Simulation summary

Measurements on ZnAl2O4 (Fd-3m) find a bulk modulus of 207 GPa (gahnite, spinel, 298 K, isothermal, K' fixed at 4, high-pressure X-ray diffraction).
Task: estimate the PBEsol result for gahnite (zinc aluminate).
Answer: bulk modulus 202 GPa

Q: What does MACE-MPA-0 (machine-learned potential) give for tetragonal PbSrSn2O6 [P4/mmm, tetragonal]?
A: The bulk modulus is 141 GPa.

In the lab, GaP (zincblende, F-43m) at ambient pressure shows a bulk modulus of 88.7 GPa.
Task: estimate the GFN1-xTB (tight binding) result for GaP [P63/mmc] (at 1.5 GPa).
Answer: bulk modulus 40 GPa

Task: estimate the PBE result for MgLiSn [F-43m].
Answer: bulk modulus 34 GPa

Task: estimate the PBE result for trigonal Sc2GaN3 [P-3m1, trigonal].
Answer: bulk modulus 200 GPa

Task: estimate the PBE result for cubic Ba2LaSbO6 [Fm-3m, cubic].
Answer: bulk modulus 119 GPa

In the lab, KCl (Fm-3m) shows a bulk modulus of 17.4 GPa (ultrasonic).
Q: What does LDA give for KCl (muriate of potash)?
A: The bulk modulus is 25 GPa.

Q: What does PBEsol give for rhombohedral MgSnO3 (magnesium metastannate) [R32, rhombohedral]?
A: The bulk modulus is 157 GPa.